DFT results

formula; symmetry; method; result
LaNa2Br4; Imma, orthorhombic; r²SCAN+rVV10; "d_NN(Na–Br) 2.80 Å; d_NN(La–Br) 3.01 Å"
FeLi3HP2O8; P-1, triclinic; r²SCAN+U; "d_NN(H–O) 1.20 Å; d_NN(P–O) 1.53 Å; d_NN(Li–O) 1.94 Å; d_NN(Fe–O) 2.04 Å"